Formula	Space group	Case	Functional	Remark	Result	experiment
WMo2Re	P4/mmm	-	PET-OMAD-S (machine-learned potential)	-	elastic constant C44 110.0 GPa; Poisson's ratio (Hill average) 0.340; longitudinal speed of sound in a polycrystal 5.336 km/s; transverse speed of sound in a polycrystal 2.630 km/s; elastic Debye temperature 354.5 K	-
TiRh2Li	P4/mmm	-	PET-MAD-S 1.6 (machine-learned potential)	-	shear modulus (Hill average) 65.14 GPa; Young's modulus (Hill average) 168.5 GPa; elastic constant C11 254.8 GPa; elastic constant C12 125.1 GPa; elastic constant C13 55.08 GPa; elastic constant C33 252.7 GPa	-
Ga2GeSnSr3	Imm2	-	GGA-PBEsol	-	lowest optical phonon at the zone centre (negative if imaginary) 52.47 cm⁻¹	-
YPdAs	P63mc	-	HSE	-	formation energy -1.4 eV/atom	-
KOsF6	R-3m	-	HSE	without LO-TO splitting	highest zone-center phonon 697 cm-1	-
Ca5MgSSe5	Cm	-	SevenNet-0 (machine-learned potential)	-	volume 25 Å³/atom	-
Si2TaTi2	P4/mbm	-	GGA-PBEsol	-	lowest optical phonon at the zone centre (negative if imaginary) 88.56 cm⁻¹; resistivity from phonons at 300 K (in the basal plane) 19.11 μΩ cm; resistivity from phonons at 300 K (along c) 11.64 μΩ cm; electron-phonon coupling constant λ 0.187; electrons' mean free path at 300 K 11.05 nm	-
ClFeKO6	P312	-	MACE-MPA-0 (machine-learned potential)	-	lowest optical phonon at the zone centre (negative if imaginary) 82.78 cm⁻¹	-
Ag2MgS4Si	I-42m	-	r²SCAN	-	bulk modulus 64 GPa	-
zinc-blende GaAs	F-43m	-	r²SCAN	-	shear modulus (Hill average) 47.65 GPa; Young's modulus (Hill average) 117.3 GPa; elastic constant C11 118.0 GPa; elastic constant C12 49.85 GPa; elastic constant C44 59.68 GPa	shear modulus 48.7 GPa, Young's modulus 119 GPa (single crystal), C11 119 GPa (zincblende, 300 K, recommended value), C12 53.72 GPa (zincblende, single crystal, 298 K, adiabatic), C44 59.6 GPa (zincblende)
FrCsPb2F6	Fm-3m	-	r²SCAN	-	volume 23 Å³/atom	-
Ga4Al3N5As2	Cm	-	r²SCAN	-	theoretical band gap 0.0 eV	-
CaGeIn	C2/m	-	r2SCAN+D3(BJ)	-	density of states within about 0.2 eV of the Fermi level 0.252 states/eV per atom	-
AgAsGa2S2	I-4m2	-	HSE	-	highest zone-centre vibration of the computed cell 347.1 cm⁻¹	-
GeRb2SeTe	P21/m	-	r²SCAN	-	lowest optical phonon at the zone centre (negative if imaginary) 25.13 cm⁻¹	-
2H-zinc monoselenide	-	-4.5% isotropic strain within the (10-10) plane	PBEsol+D3(BJ)	-	energy relative to the unstrained cell 33.34 meV/atom; mean in-plane stress, positive in tension -5.532 GPa	-
InB3N4	P-43m	-	LDA	-	electron effective mass 0.86 m_e	-
AuPd2Zn3	P4/mmm	-	HSE	-	elastic constant C33 164.3 GPa; elastic constant C44 73.68 GPa; Poisson's ratio (Hill average) 0.336; longitudinal speed of sound in a polycrystal 4.228 km/s; transverse speed of sound in a polycrystal 2.100 km/s; elastic Debye temperature 286.0 K	-
Pd3Pt3Ag2	C2/m	-	BEEF-vdW	-	density of states within about 0.4 eV of the Fermi level 1.043 states/eV per atom	-
CaCu2GaSi	I4mm	-	AM05	-	formation energy -0.4 eV/atom	-
AgAlCo2	P3m1	+1% [1-100] uniaxial strain	GGA-PBEsol	without LO-TO splitting	highest zone-center phonon 326 cm-1	-
C2FeN2S2	C2/m	+0.75% [100] uniaxial strain	LDA	not the ground state	magnetic moment 0.6 μB/atom	-
rhombohedral divanadium trioxide	-	-	LDA	-	magnetic moment 0.5 μB/atom	-
rock-salt ZrN	Fm-3m	+4.5% shear strain between [001] and [110]	AM05	without LO-TO splitting	highest zone-center phonon 495 cm-1	-